First-principles data

The reaction Ba(PMe3)* + 2 F* → Ba vacancy + BaF2(PMe3)(g) at a top Ba atom (originally bonded to 7 F) on BaF2(111) (1.48 nm² cell) was studied in rev-vdW-DF2//r2SCAN+rVV10 (remark: not checked against measurements), where its E_des of the etch product equals 5.38 eV.